SiHOCH(CH₂N(CH₃)₂)(CH₃)* + H* formation from SiH₂OCH(CH₂N(CH₃)₂)(CH₃)* on a (111)-oriented Cu surface was studied in optB88-vdW//rev-vdW-DF2 (remark: not checked against measurements), where its reaction energy (each species adsorbed separately) equals 0.00 eV.
The reaction O-H* + Mo(NtBu)2(NMe2)2 → O-Mo(NtBu)2(NMe2)* + HNMe2 (Mo(NtBu)2(NMe2)2 = bis(tert-butylimido)bis(dimethylamido)molybdenum) on (0001) surface of β-Si₃N₄ with 6.0 OH and 6.0 NH groups per square nanometre (1.50 nm² periodic slab model) was studied in r²SCAN+rVV10 (remark: this method missed its lab check on barriers; a lower path may exist; the saddle may be that of another motion; the slab has a lower form), where its activation barrier (from the adsorbed state) equals 0.07 eV and its transition-state energy (relative to the separated reactants) equals -1.04 eV.
a free-standing (001) film of 6 cation layers cut from polar orthorhombic (Pca21) ZrO2 (polar axis c, 1×2 cell, with 1 × (OH⁻ added on the positive face and H⁺ added on the negative face) per 53 Å² cell) was studied in r²SCAN on r²SCAN+rVV10 geometries (remark: not checked against measurements; sensitive to the arrangement of H), where its vacuum level at the polarization's positive face minus that at its negative face equals 1.21 eV.
Within r²SCAN + one-dimensional multiphonon theory with HSE06 coupling, carbon replacing oxygen (CO) in monoclinic HfO₂ (at the O site with 4 Hf neighbors (average distance 2.20 Å), spin moment 1 μB in the +1 charge state and 0 μB in the 0 charge state, with the +1 charge state in a metastable structure) (remark: one charge is never the lowest (negative U); the spin is unsure; the host also self-traps holes; such values missed their lab check badly, and real capture can be far faster) is found to have a direct multiphonon capture cross-section at 300 K (hole capture at charge 0) of 4.4e-19 cm².
the reaction CoCp(CO)2* → Co(cyclo[CCHCHCHCH])(CO)2* + H* on Co(0001) was studied in harmonic transition-state theory on RPBE//rev-vdW-DF2 (remark: a lower path, on which other bonds change too, may exist), where its log10 of the forward rate constant in s⁻¹ (200 °C) equals 3.1, its log10 of the forward rate constant in s⁻¹ (300 °C) equals 4.9, its log10 of the forward rate constant in s⁻¹ (400 °C) equals 6.1, its log10 of the backward rate constant in s⁻¹ (300 °C, per site at unit coverages) equals 7.4 and its log10 of the reaction probability per collision from the gas (300 °C) equals -10.1.
Within r²SCAN, an O atom (neighbours Ga at 1.79 Å (which has 4 O), In at 2.13 Å (5 O), In at 2.17 Å (4 O); 2.68 Å from the defect) at an O vacancy (charge 0; the missing O was bonded to 1 In, 2 Ga and 1 Zn; nearest metals Ga at 1.5 Å, In at 1.9 Å, Zn at 2.0 Å, Ga at 2.4 Å and In at 3.2 Å) in amorphous oxide with a metal composition of In:Ga:Zn = 2:1:3 (remark: not checked against measurements; a learned potential made the glass; with the core hole its sign may differ) is found to have an initial-state O 1s binding-energy shift (relative to its element's mean in the defect-free film) of -0.30 eV and an initial-state O 1s binding-energy shift (relative to the same atom without the defect) of 0.31 eV.
An F atom (bonded to Ti) of intact adsorbed TiF4 on clean Rh(111) (adsorbed at an areal density of 1.01/nm²) was studied in RPBE ΔSCF on r²SCAN+rVV10 geometries (remark: not checked against measurements), where its core-level F 1s binding-energy shift (relative to F bonded to Ti in gaseous TiF4, after adding the adsorbate-free surface's work function) equals -3.87 eV.
An In atom (with a share of the trapped electrons; neighbours O at 2.10, 2.14 and 2.14 Å; nearest metal Zn at 2.54 Å; 4.03 Å from the defect) at interstitial H (charge -1; as a hydroxyl; nearest metals Zn at 2.4 Å, In at 2.5 Å, Zn at 2.7 Å, Zn at 2.7 Å and In at 2.9 Å) in amorphous In-Ga-Zn oxide (In:Ga:Zn = 2:1:2) was studied in LAK on r²SCAN geometries (remark: such values missed their lab check, which had only other elements; a learned potential made the glass; metals trap two of the electrons, and in HSE06 such forms are almost never as stable as charge +1; includes a lasting rearrangement of the glass), where its quadrupole coupling C_Q of ¹¹⁵In equals -287 MHz and its field-gradient asymmetry η equals 0.47.
An F atom (bonded to Si, and to Al of the surface; F-Si 1.81 Å, F-surface Al 1.76 Å; one of 2 alike) of intact adsorbed SiF4 on amorphous Al₂O₃ with 7.2 F atoms/nm² (adsorbed at an areal density of 0.90/nm²) was studied in r²SCAN ΔSCF on r²SCAN+rVV10 geometries (remark: not checked against measurements; one small patch, and a learned potential made the glass; the surface is metastable, as it has a lower form; at best metastable, as a reacted form is lower; a bond of the surface opens), where its core-level F 1s binding-energy shift (relative to F bonded to Si in gaseous SiF4) equals -0.45 eV, its initial-state part of the F 1s shift (relative to F bonded to Si in gaseous SiF4) equals 1.00 eV and its final-state (screening) part of the F 1s shift (relative to F bonded to Si in gaseous SiF4) equals -1.45 eV.
Within rev-vdW-DF2, the reaction H2* → 2 H* on Ru(0001) precovered with 2.0 tmm per nm² (1.02 nm² cell, tmm: trimethylenemethane) (remark: this method missed its lab check on clean surfaces' barriers) is found to have an activation barrier from the adsorbed reactant of 0.01 eV, a reverse activation barrier from the separately adsorbed products of 0.83 eV, an energy of the transition state relative to the gas-phase reactant of -0.42 eV and an energy of the transition state less that on the clean surface, both relative to the gas of 0.07 eV.
A nitrogen antisite on the oxygen site (NO) in sinoite (Si₂N₂O) (charge 0, spin 1/2, about Cs symmetry, nucleus: N with 3 Si at 1.72 to 1.73 Å, 2.76 Å from the atom with the most spin, mean of 2 alike) was studied in HSE, where its principal ¹⁴N hyperfine value (smallest in size) equals -0.11 MHz, its principal ¹⁴N hyperfine value (middle in size) equals -0.24 MHz, its principal ¹⁴N hyperfine value (largest in size) equals 5.15 MHz and its core-polarization part of the isotropic ¹⁴N hyperfine coupling equals -1.60 MHz.
the gas-phase dissociation YH(OEt)2 → Y(OEt)2 + H was studied in B2GP-PLYP-D3(BJ)//ωB97X-D3(BJ) (remark: not checked against measurements), where its bond dissociation energy at 0 K equals 2.79 eV.
tetragonal (P42/nmc) ZrO2 with Dy on 6.25% of the cation sites and compensating vacancies on 1.56% of the O sites (stress-free, one quasi-random Zr30Dy2O63 cell) was studied in LDA (remark: the same calculation in r2SCAN+rVV10 missed its lab check), where its energy relative to the polar Pca21 phase equals -22.9 meV per formula unit.
An O atom (bonded to 3 In and 1 Zn; 3.82 Å from the defect) at interstitial H (charge +1; as a hydroxyl; nearest metals Zn at 2.5 Å, Zn at 2.5 Å, In at 2.6 Å, Zn at 2.7 Å and In at 2.7 Å) in amorphous In-Ga-Zn oxide (In:Ga:Zn = 1:1:4) was studied in LAK on r²SCAN geometries (remark: such values missed their lab check; a learned potential made the glass; includes a lasting rearrangement of the glass), where its quadrupole coupling C_Q of ¹⁷O equals 2.35 MHz.
a 4-atom Nb cluster on monolayer MoS2 (unreacted with the surface) was studied in GGA-PBEsol (remark: the same calculation in r2SCAN+rVV10 missed its lab check; rests on an intact structure that is metastable against reacting with the surface), where its energy of the heaped or upright form less the flat-lying form equals -0.75 eV.
the CH₃NH/TiSi(210) adsorption system (Si-terminated surface, crystal axes chosen so that b < c < a) was studied in r²SCAN+rVV10//rev-vdW-DF2 (remark: the same calculation in rev-vdW-DF2 missed its lab check), where its formation energy (against CH4(g), NH3(g) and H2(g)) equals 0.24 eV.
Within RPBE//r²SCAN+rVV10, the reaction NH3(g) → N(surface) + 3/2 H2(g) on initially bare Ge(100), with buckled dimers (p(2×2)), after adsorbing 3.1 N per nm² (1.28 nm² cell) (remark: r2SCAN+rVV10 missed its lab check on metals; a rebuilt layer, which a real surface needn't reach) is found to have a mean reaction energy (from zero up to this coverage) of 1.29 eV.
Within HSE06 (partly with r²SCAN force constants) + T-matrix and Boltzmann transport, Bi on Ga's site in wurtzite GaN (space group P63mc) (neutral, 1e20 defects/cm³, averaged over directions) (remark: the same calculation in r2SCAN missed its lab check) is found to have a lattice thermal conductivity at 300 K (with only the defect's mass change) of 106 W/(m K) and a lattice thermal conductivity at 300 K (with only the defect's force-constant change) of 98.1 W/(m K).
Within GGA-PBEsol, the band of the N-H stretch of NH bonded to Al and N (one mode per cell) at the reacting site after the step N2H4(g) → N2H3* + H* (at two bonded surface atoms (bare Al and bare N)) on clean AlN(10-10) (slab model with a cell area of 1.2 nm²) (remark: the product may have lower forms) is found to have a harmonic wavenumber of 3411 cm-1.
A Ga atom (bonded to 4 O; 3.83 Å from the defect) at an O vacancy holding one H (charge +1; as H on metal; the missing O was bonded to 1 In, 1 Ga and 1 Zn; nearest metals Zn at 2.0 Å, Ga at 2.0 Å, In at 2.5 Å, Ga at 2.7 Å and Ga at 3.1 Å) in amorphous InGaZnO4 was studied in r²SCAN (remark: not checked against measurements; a learned potential made the glass; without the cell's charged background, about 0.2 eV higher per unit of positive charge; with the core hole its sign may differ), where its initial-state Ga 1s binding-energy shift (relative to its element's mean in the defect-free film) equals -0.05 eV and its initial-state Ga 1s binding-energy shift (relative to the same atom without the defect) equals -0.11 eV.
Within r²SCAN, fluorine replacing carbon (FC) in 4H-SiC (space group P6₃mc) (4H phase, off-center F_C(h) in the +1 charge state) is found to have an on-site force constant of F (softest direction) of 2.2 eV/Å², an on-site force constant of F (intermediate direction) of 8.4 eV/Å² and an on-site force constant of F (stiffest direction) of 11.3 eV/Å².
Within r²SCAN, polar orthorhombic (Pca21) HfO₂ with Mn on 3.12% of the cation sites and compensating vacancies on 1.56% of the O sites (fully relaxed, one Hf₃₁MnO₆₃ SQS, uniform shift-across (SA) switching path through Pbcm, O passing through the cation planes) (remark: the same calculation in r2SCAN+rVV10 missed its lab check; real films switch at far lower fields) is found to have an intrinsic coercive field from the path's steepest slope (forward) of 18.2 MV/cm and an intrinsic coercive field from the path's steepest slope (backward) of 18.2 MV/cm.
Within HSE06 on r²SCAN geometries, an O atom (bonded to 1 In and 2 Ga at 1.84 to 2.12 Å) in amorphous oxide with a metal composition of In:Ga:Zn = 3:1:2 (non-defective cell, melt-quench realization 6) (remark: such values missed their lab check; a learned potential made the glass) is found to have a quadrupole coupling C_Q of ¹⁷O of 5.39 MHz.
Within r²SCAN ΔSCF on HSE06 geometries, a Si atom (bonded to 1 H at 1.48 Å and 3 C at 1.89 to 1.91 Å; 0.6 Å into the 4H-SiC from the interface at the Si face (0001) of 4H-SiC) in a stack of 4H-SiC/SiO₂ heterostructure formed on the polar faces (model no. 3) (remark: atoms' shifts narrowly missed their lab check; one small model of the interface; the frozen core made Si's shifts 12% too large in test molecules) is found to have a core-level Si 2p binding-energy shift (relative to the mean line inside the 4H-SiC) of -0.05 eV.
Within B3LYP-D4/C-PCM with no outer waters, [HfF(OH)(H₂O)₅]2+ in water (distorted pentagonal bipyramidal, singlet) is found to have a O-H bond length of the most positive H of 0.972 Å, a zero-point energy of 359.1 kJ/mol and a coordination number of Hf of 7.
CHCCHCHCCH on Mo(111) was studied in optB88-vdW//rev-vdW-DF2 (remark: the same calculation in rev-vdW-DF2 missed its lab check on binding energies), where its harmonic free energy of adsorption at 10 Pa (200 °C) equals -5.29 eV, its harmonic free energy of adsorption at 10 Pa (300 °C) equals -4.95 eV and its harmonic free energy of adsorption at 10 Pa (400 °C) equals -4.62 eV.
Within RPBE//rev-vdW-DF2, the reaction Al(Me-amd)* → Al* + Me-amd* on Ir(111) (Me-amd: N,N'-dimethylacetamidinate) is found to have an activation barrier from the adsorbed reactant of 1.70 eV.
Within LDA, wurtzite GaN with Sc on 33.3% of the cation sites, with the dopants filling whole columns along c (stress-free, Ga32Sc16N48 cell) (remark: not checked against measurements) is found to have an electromechanical coupling kt² of 8.6 %.
One CH4 molecule in amorphous SiO2 was studied in transition-state theory on PBE0-D3(BJ) on r²SCAN+rVV10 geometries (remark: not checked against measurements; a learned potential made the glass; uncertain by an order of magnitude or more; a real film may be far more permeable), where its log10 of the permeability in mol/(m s Pa) (dilute gas, 25 °C, median over 5 cells) equals -42.1, its log10 of the permeability in mol/(m s Pa) (dilute gas, 200 °C, median over 5 cells) equals -32.2, its log10 of the permeability in mol/(m s Pa) (dilute gas, 400 °C, median over 5 cells) equals -27.1 and its log10 of the permeability in mol/(m s Pa) (dilute gas, 900 °C, median over 5 cells) equals -21.8.
Within HSE06 on r²SCAN geometries, an O atom (bonded to 1 In and 3 Zn; 3.24 Å from the defect) at interstitial H (charge -1; as a hydroxyl; nearest metals In at 2.5 Å, In at 2.6 Å, Zn at 2.6 Å, Zn at 2.7 Å and In at 2.9 Å) in amorphous oxide with a metal composition of In:Ga:Zn = 5:1:6 (remark: such values missed their lab check; a learned potential made the glass; it may ionize in a larger cell; metals trap two of the electrons, and in HSE06 such forms are almost never as stable as charge +1; includes a lasting rearrangement of the glass; the sign means little, as η is near 1) is found to have a quadrupole coupling C_Q of ¹⁷O of -1.96 MHz.
Within r²SCAN+rVV10, a supported Mo_3 cluster on a single layer of WS₂ (most stable three-dimensional or standing geometry) is found to have a shortest Mo-Mo distance within the cluster of 2.07 Å, a shortest distance to a surface S atom of 2.36 Å, a net Bader charge on the cluster of 0.84 e, a net Hirshfeld spin moment on the cluster of 1.2 μB and an adhesion energy against the free cluster frozen in this shape (positive if bound) of 2.86 eV.
the gas-phase reaction NbF5 + H2O → NbF4(OH) + HF was studied in CCSD(T)//PBE0-D3(BJ) (remark: not checked against measurements; the saddle lies below the separated products; the barrier from the reactants' complex may be much higher), where its activation enthalpy at 298 K (one step, from separated reactants) equals 6.6 kJ/mol.